Simulation summary

amorphous SiO2 with 4.1 OH per nm², reaction C2F3O2* + H2O → CF3COOH + OH* at a full inhibitor layer of CF3COOH (bound by CF3COOH + OH* → C2O2F3* + H2O; 3.4 per nm²), 1.45 nm² cell, gas at 10 Pa by transition-state theory on ωB97M-V//r2SCAN+rVV10 (remark: r2SCAN+rVV10 missed its lab check on layers' densities and losses; an unconfirmed saddle; one patch of a glass that a learned potential made; the loss may only thin the layer; the slab has a lower form; with estimated vibrations) → common logarithm of the net per-site reaction rate in s⁻¹ at 150 °C, competition from other reactions ignored -1.7, common logarithm of the net per-site reaction rate in s⁻¹ at 250 °C, competition from other reactions ignored -0.8, common logarithm of the net per-site reaction rate in s⁻¹ at 350 °C, competition from other reactions ignored -0.1, common logarithm of the net per-site reaction rate in s⁻¹ at 450 °C, competition from other reactions ignored 0.4
clean Ru(10-10), reaction Hf(NMe2)4 → C8H23HfN4* + H* (by C-H scission; Hf(NMe2)4 = tetrakis(dimethylamido)hafnium) at a full inhibitor layer of aniline (bound by aniline → C6H6N* + ½ H2; 3.3 per nm²), less one molecule per cell,, surface cell area 0.92 nm², p = 10 Pa by transition-state theory on rev-vdW-DF2//r2SCAN+rVV10 (remark: not checked against measurements; assumes that the H is carried off; crowded by its periodic images; its electronic state is in doubt; r2SCAN+rVV10's magnetism here may be an artefact; with estimated vibrations) → common logarithm of the net per-site reaction rate in s⁻¹ at 150 °C, competition from other reactions ignored -2.4, common logarithm of the net per-site reaction rate in s⁻¹ at 250 °C, competition from other reactions ignored -3.3, common logarithm of the net per-site reaction rate in s⁻¹ at 350 °C, competition from other reactions ignored -3.9
pristine TiN(100), reaction [C6H6N]* + Si2Cl6 → Cl* + [C6H6N]Si(SiCl3)Cl2 at a full inhibitor layer of aniline (bound by aniline → C6H6N* + ½ H2; 4.5 per nm²), surface cell area 1.78 nm², p = 10 Pa by transition-state theory on optB88-vdW//r2SCAN+rVV10 (remark: not checked against measurements; a higher saddle may lie on the way; its electronic state is in doubt; other bonds change too; with estimated vibrations) → common logarithm of the net per-site reaction rate in s⁻¹ at 250 °C, competition from other reactions ignored -22.2, common logarithm of the net per-site reaction rate in s⁻¹ at 400 °C, competition from other reactions ignored -17.6, common logarithm of the net per-site reaction rate in s⁻¹ at 550 °C, competition from other reactions ignored -14.6
amorphous HfO<sub>2</sub> with 6.7 OH per nm² after the reaction O-H* + CoCp2 → O-Co(C<sub>5</sub>H<sub>5</sub>)* + CpH, reaction Co(C5H5)* + H2 → CoH(C5H5)* + H* (with that H on an atom that held the fragment), surface cell area 1.19 nm², p = 10 Pa by transition-state theory on r2SCAN+rVV10 (remark: not checked against measurements; one patch of a glass that a learned potential made; the precursor's own reaction is doubtful; the product can fall back, so it assumes a further step that takes 1 s; the reference surface relaxed to a lower form; with estimated vibrations) → common logarithm of the net per-site reaction rate in s⁻¹ at 150 °C, competition from other reactions ignored -15.9, common logarithm of the net per-site reaction rate in s⁻¹ at 250 °C, competition from other reactions ignored -15.1, common logarithm of the net per-site reaction rate in s⁻¹ at 350 °C, competition from other reactions ignored -14.5, common logarithm of the net per-site reaction rate in s⁻¹ at 450 °C, competition from other reactions ignored -14.2
clean W(110), MoCl5 adsorbed on a full inhibitor layer of acetone (bound by acetone → C3H5O* + ½ H2; 4.7 per nm²), 1.48 nm² surface unit cell by transition-state theory on r2SCAN+rVV10 (remark: not checked against measurements; each molecule is taken to wait as the bound ion; the adsorbed precursor is ionized, so this holds only at about one per cell; with estimated vibrations) → activation energy for molecular desorption from the Arrhenius equation at 400 °C 1.80 eV, log10 A (s⁻¹), molecular desorption, 400 °C 16.8, 250 °C rate constant for desorption as the intact molecule, as log10(k/s⁻¹) -0.6, 400 °C rate constant for desorption as the intact molecule, as log10(k/s⁻¹) 3.3, 550 °C rate constant for desorption as the intact molecule, as log10(k/s⁻¹) 5.8
clean Cu(111), reaction C8H17S* + H2O → OctSH + OH* at a full inhibitor layer of 1-octanethiol (bound by OctSH → C8H17S* + ½ H2; 6.1 per nm²), surface cell area 1.48 nm², p = 10 Pa by transition-state theory on rev-vdW-DF2//r2SCAN+rVV10 (remark: r2SCAN+rVV10 missed its lab check on layers' densities and losses; a higher saddle may lie on the way; a lower path may exist) → decadic logarithm of the reverse reaction rate constant, k in s⁻¹, at 250 °C 10.7, log10 γ (γ = reaction probability per collision) at 250 °C -16.6
amorphous Si<sub>3</sub>N<sub>4</sub> functionalized with fluorine at 4.3 atoms/nm² and NH at 4.3 groups/nm², reaction N-H* + Ru(PhEt)(Et-chd) → N-Ru(Et-chd)(PhEt·H)* (Ru(PhEt)(Et-chd) = (1-ethyl-1,4-cyclohexadiene)(ethylbenzene)ruthenium), 1.16 nm² surface unit cell by ωB97M-V//r2SCAN+rVV10 (remark: not checked against measurements; its edge-sharing tetrahedra may be unusually reactive; one patch of a glass that a learned potential made; the slab has a lower form) → E(adsorbed products) − E(separated reactants), with the surface annealed -0.16 eV